When C₉H₈BrNO₂ (space group P1̄) (P = 2 GPa) is calculated with r²SCAN+D4, the harmonic average of the effective mass of holes over crystal directions is 1.138 m_e.